Computed values

At the r²SCAN level, Ni5Ir (space group Amm2) shows an average volume per atom of 11.3 Å³ per atom.